DFT results

α-Al2O3 (space group R-3c), Ir on Al's site, neutral, 1e20 defects/cm³, averaged over directions by HSE06 (partly with r2SCAN force constants) + T-matrix and Boltzmann transport (remark: the same calculation in r2SCAN missed its lab check) => lattice thermal conductivity κL at 300 K in the mass-only approximation for defect scattering 26.5 W m-1 K-1, lattice thermal conductivity at 300 K with defect scattering from force-constant changes only 34.2 W m-1 K-1
bare Ru(0001), reaction Hf(OtBu)4 → Hf(OtBu)3* + OtBu* (Hf(OtBu)4 = tetrakis(tert-butoxo)hafnium) at a full inhibitor layer of butanethiol (bound by BuSH → C4H9S* + ½ H2; 5.7 per nm²), less one molecule per cell,, 1.57 nm² cell, gas at 10 Pa by transition-state theory on rev-vdW-DF2//r2SCAN+rVV10 (remark: not checked against measurements; from a constrained structure, not a true saddle; the final products' energy is unknown; the inhibitors move aside, over an unknown barrier; with estimated vibrations) => log10 of the site-normalised net rate (s⁻¹) at 150 °C, parallel reactions not considered -80.5, log10 of the site-normalised net rate (s⁻¹) at 250 °C, parallel reactions not considered -66.2, log10 of the site-normalised net rate (s⁻¹) at 350 °C, parallel reactions not considered -56.4
polar orthorhombic (Pca21) Hf0.5Zr0.5O2 with Al on 12.5% of the cation sites and Nb on 12.5% of the cation sites, stress-free, one quasi-random Hf12Zr12Al4Nb4O64 cell, single domain, axis 1 the long one and 3 along the polarization as counted from fluorite by DFT (LDA) (remark: not checked against measurements) => piezoelectric modulus e31 -2.20 C m⁻², piezoelectric modulus e32 -1.61 C m⁻², piezoelectric modulus e15 -0.27 C m⁻², piezoelectric modulus e24 1.08 C m⁻²
Hf(OMe)4 adsorbed on bare Mo(110), coverage 0.89 × 10¹⁴ cm⁻², molecular state by r2SCAN+rVV10 => adsorption-induced deformation energy of the surface 0.42 eV, adsorbate deformation energy 3.04 eV, interaction energy (E_int) of the distorted fragments, adsorbate and surface -6.75 eV, nonlocal dispersion contribution to the adsorption energy -0.93 eV